DFT results

HSE06 predicts that In<sub>2</sub>Ba in Imma ((001) plane strained biaxially by +1.5%, remaining dimensions unchanged) has a calculated band gap of 0.00 eV.